## Ta at the Σ3(112)[1-10] symmetric tilt GB in fcc Rh, substituting for Rh, 5.65 solute atoms per nm²
PBEsol + Landauer transport results
remark: the same calculation in r2SCAN missed its lab check on pure metals' clean boundaries; the solute hardly binds there; the solute's site lies off the boundary plane; may not be converged
specific resistance added to the clean boundary's: 0.304 fΩ m²
specific resistance: 0.689 fΩ m²
mean electron reflection probability: 61.3 %
Landauer conductance per area: 0.8893 ×10¹⁵ S/m²